Task: estimate the GAM result for TiAs2O6F2 (P-3m1) (remark: doubtful: it includes the strain energy of another functional's geometry).
Answer: E_f -1.75 eV atom⁻¹